* NaK3Cs2H4F2 [C2], under biaxial strain of +1.5% in the (001) plane, other dimensions fixed: r²SCAN nearest-neighbor distance averaged over all atoms 2.580 Å, shortest Na–neighbor distance in the first coordination shell 2.303 Å, longest Na bond length in the first coordination shell 2.492 Å
* intermetallic Ag3InCu2Sn2 [Amm2], with the lattice vectors of Ag3AuCu2Sn2: GGA-PBEsol average DOS within approximately ±0.2 eV of the Fermi level 0.263 states/eV per atom
* ordered CaSe0.25Te0.75 [Cmmm]: GGA-PBEsol ΔE_f -1.7 eV per atom
* AuCs3C4N4 [R3c]: PET-MAD-S 1.6 (machine-learned potential) V/N 25 A^3/atom
* lead cobalt copper oxide PbCoCu2O4 [P4/mmm]: HSE (remark: doubtful: the cells may be in different spin or electronic states, so their differences needn't come from the stated change) average DOS within approximately ±0.2 eV of the Fermi level 0.136 states/eV per atom, spin polarization near E_F 10.53 %, maximum local spin moment 1.955 μ_B
* Au2SbTe [P-6m2], with the lattice vectors of Cu2SbTe: GGA-PBEsol average DOS within approximately ±0.2 eV of the Fermi level 0.317 states/eV per atom, unscreened plasma energy averaged over polarisation directions 8.006 eV, ħω_p,ab 7.840 eV, c-axis unscreened plasma energy 8.328 eV, product of resistivity and electron mean free path, averaged over directions 9.765 10⁻¹⁶ Ω m², ρλ figure of merit for basal-plane transport 10.11 10⁻¹⁶ Ω m²
* magnesium titanium oxide MgTiO3 [Pnma], with the lattice vectors of MgSiO3: optB88-vdW computed lowest direct bandgap 2.582 eV [measured: unstrained MgTiO3 (R-3): band gap = 3.7 eV (298 K)]
* MgSiO3 [C2/m]: rigid-ion Morse (force field) B_0 145 GPa [measured: MgSiO3 (perovskite, Pnma): bulk modulus = 247 GPa (single crystal, 298 K, isothermal, K0' = 4, X-ray diffraction compression)]
* intermetallic TaV3 [Fm-3m]: r²SCAN mass density 9.543 g/cm³, nearest-neighbor distance averaged over all atoms 2.662 Å, lattice parameter along the a axis 6.147 Å, mean distance d_avg of the 8 nearest atoms from the Ta site 2.662 Å
* intermetallic Ta2Ag [P4/nmm]: GGA-PBEsol V/N 17 A^3/atom
* Ba2LiAuO4 [P4/mmm]: HSE V/N 16 A^3/atom
* ScAlO3 [P21/m]: r²SCAN (remark: without LO-TO splitting) highest phonon wavenumber at q = 0 (without LO–TO splitting) 812 cm⁻¹
* lithium silver gallium selenide LiAgGa2Se4 [I-42m]: PET-OMAD-S+D3(BJ) (machine-learned potential) softest optical mode frequency at q = 0 (negative if unstable) 45.22 cm⁻¹
* InAl2PAs2 [I-4m2]: HSE06@PBE computed lowest direct bandgap 1.972 eV
* CsIBr2 [P6_3/mmc]: GGA-PBEsol ΔE_f -1.1 eV per atom
* epsilon-InSe [P-6m2], +2.4% uniaxial strain along [0001], other dimensions held: LDA softest optical mode frequency at q = 0 (negative if unstable) 13.45 cm⁻¹